Computed values

[r2SCAN meta-GGA] Mn4CoPtNi4 (space group #83), +2% biaxial strain in the (001) plane (remark: not the ground state): DOS within ~0.2 eV of EF = 0.440 states/eV per atom, spin polarisation of the electronic states near the Fermi level = -21.50 %, maximum local spin moment = 3.688 Bohr magnetons
[RPA@r2SCAN] HgSnSeTe (space group #38): ΔHf = -0.12 eV/atom
[DFT (PBEsol)] CsZn2I5 (space group C2): ΔHf = -1.02 eV/atom
[rVV10] WNb2S2Se2Te2 (space group #156): average volume per atom = 23.4 Å^3/atom
[DFT (PBEsol)] Pr2CoCrO6 (space group R-3): crystallographic density Dx = 7.543 g/cm³, avg. NN distance rNN = 2.002 Å, unit-cell parameter a = 5.413 Å, cell parameter along the c axis = 12.72 Å, ⟨dNN⟩ (Pr site, 9-fold coordination) = 2.543 Å
[r2SCAN+SOC] Sc2Cu2Al2InSn (space group #65), +0.75% biaxial strain in the (100) plane: calculated bandgap = 0.00 eV
[DFT (PBEsol)] Hg2Zn3Te5 (space group #160): ΔHf = -0.28 eV/atom
[PBEsol+SOC] MnNi2Al3 (space group #123): DOS within ~0.4 eV of EF = 0.472 states/eV per atom, maximum local spin moment = 2.332 Bohr magnetons, maximum on-site orbital magnetic moment (absolute value) = 0.023 Bohr magnetons
[EAM (force field)] Ag2Al (space group #65), -1% uniaxial strain along [010] (remark: doubtful: it relaxed to a cell whose proportions differ from the given one's by over 8%): average volume per atom = 16.8 Å^3/atom
[TM] FeTi2Si2 (space group #71) (remark: doubtful: it includes the strain energy of another functional's geometry): ΔHf = -0.79 eV/atom
[WC] HfZrMn4 (space group #216), spins up-up-down-down: net magnetic moment μ = 0.00 μB/atom
[PBEsol+SOC] ErIrSi3 (space group #107): DOS within ~0.2 eV of EF = 1.348 states/eV per atom, maximum local spin moment = 2.353 Bohr magnetons, maximum on-site orbital magnetic moment (absolute value) = 3.600 Bohr magnetons